Simulation summary

| Formula | System | Theory | Remark | Mean adsorption energy per atom relative to free atoms (positive = exothermic) [eV] | Binding energy relative to separate adsorbed clusters of 2 and 2 atoms (positive if bound) [eV] |
|---|---|---|---|---|---|
| Co_4 on clean monoclinic HfO2(-111) | lowest-energy structure found, unreacted with the surface | r2SCAN+rVV10 | this method missed its lab check | 3.07 | 1.30 |